1. anatase TiO2(001) without adsorbates, etch step Cl2(g) → Cl (on 1 O and 1 Ti) + Cl (on 1 Ti), with the surface's Ti-O parted (Cl2 breaking its Cl-Cl bond), 1.28 nm² cell: rev-vdW-DF2//r2SCAN+rVV10 (remark: not checked against measurements; a higher saddle may lie on the way; a lower path may exist; the saddle covers only a later part of the step; the saddle covers only part of the step; the surface is metastable, as it has a lower form) backward reaction barrier 0.23 eV